Simulation summary

At the DFT (PBEsol) level, NbZrSi2O8 (I-4m2) shows a mean atomic volume of 11 Å³/atom.